Calculated properties

tetragonal KNaGdNbO₅ (space group P4/nmm) was studied in r2SCAN meta-GGA, where its per cent change in a-axis length for a unit-cell volume change of 1 per cent equals 0.25 and its percentage change in lattice constant c for a volume change of 1% equals 0.51.
Within r2SCAN meta-GGA, tetragonal HfTiO₄ (space group I4₁/a) is found to have a per cent change in a-axis length for a unit-cell volume change of 1 per cent of 0.27 and a percentage change in lattice constant c for a volume change of 1% of 0.46.
tetragonal V₄S₉Br₄ (space group P4/nmm) was studied in r2SCAN+rVV10, where its per cent change in a-axis length for a unit-cell volume change of 1 per cent equals 0.29 and its percentage change in lattice constant c for a volume change of 1% equals 0.43.
tetragonal LaCo₂Ge₂ (space group I4/mmm) was studied in r2SCAN meta-GGA, where its per cent change in a-axis length for a unit-cell volume change of 1 per cent equals 0.29 and its percentage change in lattice constant c for a volume change of 1% equals 0.41.
Within r2SCAN meta-GGA, tetragonal LaAu₂Si₂ (space group I4/mmm) is found to have a per cent change in a-axis length for a unit-cell volume change of 1 per cent of 0.39 and a percentage change in lattice constant c for a volume change of 1% of 0.23.
orthorhombic CdC₂H₃PO₃·H₂O (space group Pmn2₁) was studied in r2SCAN+rVV10, where its per cent change in a-axis length for a unit-cell volume change of 1 per cent equals 0.23, its relative change in lattice constant b (%) for a volume expansion of 1% equals 0.63 and its percentage change in lattice constant c for a volume change of 1% equals 0.14.
Within r2SCAN meta-GGA, orthorhombic NiSi (space group Pmmn) is found to have a per cent change in a-axis length for a unit-cell volume change of 1 per cent of 0.85, a relative change in lattice constant b (%) for a volume expansion of 1% of 0.01 and a percentage change in lattice constant c for a volume change of 1% of 0.13.
chalcopyrite CuGaS₂ was studied in r2SCAN meta-GGA, where its per cent change in a-axis length for a unit-cell volume change of 1 per cent equals 0.35 and its percentage change in lattice constant c for a volume change of 1% equals 0.31.
monoclinic Sr₂Zn(OH)₆ (space group P2₁/c) was studied in r2SCAN meta-GGA, where its per cent change in a-axis length for a unit-cell volume change of 1 per cent equals 0.40, its relative change in lattice constant b (%) for a volume expansion of 1% equals 0.26 and its percentage change in lattice constant c for a volume change of 1% equals 0.31.
Within r2SCAN meta-GGA, monoclinic Sc₂GeO₅ (space group C2/c) is found to have a per cent change in a-axis length for a unit-cell volume change of 1 per cent of 0.13, a relative change in lattice constant b (%) for a volume expansion of 1% of 0.38 and a percentage change in lattice constant c for a volume change of 1% of 0.41.
Within r2SCAN meta-GGA, ε-NiIn is found to have a per cent change in a-axis length for a unit-cell volume change of 1 per cent of 0.33 and a percentage change in lattice constant c for a volume change of 1% of 0.33.
tetragonal LaIrGe (space group I4₁md) was studied in r2SCAN meta-GGA, where its per cent change in a-axis length for a unit-cell volume change of 1 per cent equals 0.45 and its percentage change in lattice constant c for a volume change of 1% equals 0.11.